Calculated properties

| formula | symmetry | functional | result |
|---|---|---|---|
| RuIrTe6 | P-1 | r2SCAN+rVV10 | imaginary part of the interband dielectric function at 0.5 eV 25; imaginary part of the interband dielectric function at 0.75 eV 28; imaginary part of the interband dielectric function at 1 eV 22; imaginary part of the interband dielectric function at 1.25 eV 21; imaginary part of the interband dielectric function at 1.5 eV 21; imaginary part of the interband dielectric function at 2 eV 18 |
| Sc4Zn2GaAl | R-3m | DFT-r2SCAN | optical reflectivity R at 450 nm 52 %; optical reflectivity R at 550 nm 55 %; optical reflectivity R at 633 nm 58 %; optical reflectivity R at 650 nm 58 % |
| TiPdAuAl | F-43m | DFT-r2SCAN | abs. cross section per particle volume (small sphere in water, 400–700 nm) 14 μm²/μm³; abs. cross section per particle volume (small sphere in water, 700–1350 nm) 8.0 μm²/μm³ |
| La4PNSe2 | P2/m | r2SCAN+rVV10 | Drude plasma energy ħΩ_p 3.05 eV; rms band velocity at the Fermi level 4.85 ×10⁵ m/s; interconnect figure of merit ρλ 27.5 ×10⁻¹⁶ Ω m²; lowest free-carrier plasma energy 2.63 eV; Drude plasma energy (maximum over directions) 3.41 eV; resistivity scaling figure of merit ρλ for the best axis 22.6 ×10⁻¹⁶ Ω m² |
| Mg2Cu6As5 | I4/mmm | DFT-r2SCAN | maximum ρλ over the transport axes 17.0 ×10⁻¹⁶ Ω m² |
| HfNiCuZn | F-43m | DFT-r2SCAN | abs. cross section per particle volume (small sphere in water, 400–700 nm) 20 μm²/μm³; abs. cross section per particle volume (small sphere in water, 700–1350 nm) 6.9 μm²/μm³ |
| Yb5Pt3 | P6_3/mcm | DFT-r2SCAN | maximum ρλ over the transport axes 50.2 ×10⁻¹⁶ Ω m² |
| CsCaP3O9 | Pnma | DFT-r2SCAN | electron density-of-states effective mass 0.56 mₑ; effective density of states at the conduction band edge at 300 K 1e+19 cm^-3; energy separation to the next conduction band 0.72 eV; hole effective mass mp* 6.5 mₑ; hole DOS effective mass 16 mₑ; hole effective density of states (Nv) at 300 K 1.7e+21 cm^-3 |
| TiPt2Zn2 | Cmmm | DFT-r2SCAN | Ti-3d N(EF) per eV per Ti atom 1.12; Pt-5d N(EF) per eV per Pt atom 0.18; Zn-3d N(EF) per eV per Zn atom 0.006 |
| Cu6ZnO8 | Fm-3m | DFT-r2SCAN | Bader volume averaged over Cu sites 13.6 Å3; Bader volume averaged over Zn sites 8.6 Å3; Bader volume averaged over O sites 11.2 Å3 |
| CsSrBrCl2 | P4/mmm | r2SCAN+rVV10 | conduction-band effective mass parallel to the ab plane 0.41 mₑ; me*[001] 0.40 mₑ |
| Ti2Te | C2/m | DFT-r2SCAN | elastic constant C46 -2.2 GPa |